DFT results

According to DFT-HSE06, Zr$_5$Ge$_3$ (No. 193) (r2SCAN structure) has a Fermi velocity averaged over the Fermi surface of 4.71 ×10⁵ m/s.
According to r²SCAN+rVV10, ZrO$_2$ (T phase, P42/nmc symmetry) (stress-free) has a pseudocubic short-axis length of 5.082 Å, an intermediate pseudocubic lattice parameter of 5.082 Å and a longest pseudocubic lattice constant of 5.201 Å.
According to ωB97M-V//PBE0-D3(BJ), the gas-phase reaction MoCp(allyl)(CO)2 → MoCp(allyl)(CO) + CO (remark: this method missed its lab check; a ground state's spin is unsure) has a bond-breaking enthalpy at 298 K of 185.9 kJ/mol, a reaction free energy at 298 K and 1 bar of 138 kJ/mol, a reaction free energy at 500 K and 1 bar of 104 kJ/mol and a reaction free energy at 700 K and 1 bar of 70 kJ/mol.
At the r²SCAN+rVV10 level, AlMe2Cl adsorbed on fluorinated rutile GeO2(110), with 5.6 terminal F and 5.6 bridging F per nm² (coverage 0.93 per nm², intact) (remark: not checked against measurements; the gap nearly closes, so it's sensitive to the cell and method; depends on the slab's thickness; at best metastable, as a reacted form is lower in r2SCAN+rVV10) shows an adsorption energy relative to half a free dimethylaluminium chloride molecule, [AlMe2Cl]2 of -0.12 eV.